DFT results

- Fe2PtPd in P4/mmm, -3% biaxial strain in the (100) plane, other dimensions held: PBEsol density of states within about 0.2 eV of the Fermi level 0.595 states/eV per atom, mean Fermi velocity 4.396 10⁵ m/s, spin polarisation near the Fermi level -41.46 %, largest spin moment on one atom 2.834 μB, energy relative to the unstrained cell 42.14 meV/atom, mean in-plane stress, positive in tension -17.42 GPa